- GaAl3B2As6 (P3m1): mTASK calculated E_gap 0.81 eV
- Cs2TeCl4I2 (I4/mmm, tetragonal): DFT-LDA calculated E_gap 1.71 eV